Q: What does HSE03+SOC give for Au2CuSn4 (space group R-3m) (on the lattice of Au2AgSn4)?
A: The calculated band gap is 0.00 eV.

Task: estimate the HSE06 hybrid DFT result for Sr$_{2}$CuPBi (space group P2$_{1}$/m, no. 11).
Answer: calculated band gap 0.00 eV

Task: estimate the HSEsol result for TiPdSi (space group Pnma).
Answer: calculated band gap 0.00 eV

Q: What does HSE06+D3(BJ) give for V$_{2}$SnPt$_{2}$S$_{10}$ (space group Cm, no. 8)?
A: The calculated band gap is 0.00 eV.